According to time-dependent r2SCAN, Sr2InGe (space group P21/m) has a main peak of electron energy loss by TDDFT of 11.5 eV.